DFT results

Calculations on monoclinic BaSrO$_4$ in C2/m with DFT (PBEsol) yield a computed E$_g$^dir of 2.324 eV.
Calculations on trigonal AlZnNi$_4$Ti$_2$ in P-3m1 (-3.6% strain applied along the [1-100] axis) with DFT (r2SCAN) yield a density of states N(E) averaged over approximately E$_F$ ± 0.2 eV of 0.724 states/eV per atom, a strain energy of 10.13 meV/atom and a longitudinal stress in uniaxial tension (+) or compression (−) of -6.933 GPa.
With DFT (r2SCAN), we obtain for trigonal MnFe$_2$ in P-3m1 (remark: doubtful) a volume of 12.9 Å³/atom.
Calculations on LaFe2C2 in I4/mmm with DFT (PBEsol) yield an elastic modulus C$_{33}$ of 243.2 GPa, an elastic modulus C$_{44}$ of 67.07 GPa, a polycrystalline Poisson's ratio ν (Hill average) of 0.273, a v$_L$ (polycrystal) of 6.192 km/s, a speed of sound (shear waves, polycrystal) of 3.459 km/s and a Debye temperature from elastic constants of 500.6 K.
With DFT (PBEsol), we obtain for monoclinic hafnium germanate in Pc (remark: doubtful) a harmonic mean of the directional hole effective masses of 3.175 m₀.
With DFT (r2SCAN), we obtain for orthorhombic NbBi$_3$O$_7$ in C222$_1$ (+2.4% (010) biaxial strain) a maximum first-shell bond length around oxygen of 2.493 Å and a perpendicular strain ε$_⊥$ along the (010) normal of -2.086 %.
Calculations on monoclinic C$_{18}$H$_{10}$Te$_2$ in P2$_1$/c with r²SCAN+D3(BJ) yield a volume of 11.5 Å³/atom.
With PET-OMat-S (machine-learned potential), we obtain for monoclinic Fe$_3$Te$_4$ in C2/m (remark: not the ground state; without LO-TO splitting) a highest optical phonon frequency at Γ of 250 cm-1.
With PET-MAD-S 1.6 (machine-learned potential), we obtain for tetragonal CdTi$_8$ in I4/mmm a volume of 17.7 Å³/atom.
Experimentally, FeTlSe2 (C2/m) has a band gap of 0.68 eV (electrical conductivity vs temperature). With hybrid DFT (HSE06), we obtain for monoclinic FeTlSe$_2$ in C2/m (remark: not the ground state; doubtful: it relaxed to a cell whose proportions differ from the given one's by over 8%) a computed band gap E$_g$ of 0.00 eV.
Calculations on rhombohedral WNb$_4$Se$_{10}$ in R3m with r²SCAN+rVV10 yield a cell length a of 3.431 Å, a lattice parameter c of 96.35 Å, a ρ$_{calc}$ of 6.821 g cm⁻³ and an avg. NN distance r$_{NN}$ of 2.586 Å.
Calculations on NiAgCu5 in R3m with SevenNet-l3i5 (machine-learned potential) yield a volume of 12.7 Å³/atom.
Calculations on tetragonal Al$_2$GaCo$_3$ in P4/mmm with N12 yield a volume of 11.3 Å³/atom.
With DFT (r2SCAN), we obtain for rhombohedral GaPd$_2$Ba in R-3m (-1.5% (0001) biaxial strain) a volume of 23.3 Å³/atom.
With r²SCAN+D3(BJ), we obtain for triclinic C$_{28}$H$_{30}$O$_2$S$_2$ in P-1 (at 1 gigapascals) a maximum first-shell bond length around carbon of 1.502 Å and a relative volume variation of -6.702 %.
Calculations on monoclinic Ga$_2$AlZn$_3$Hf in C2/c with MS-B86bl yield a density of states N(E) averaged over approximately E$_F$ ± 0.4 eV of 0.281 states/eV per atom.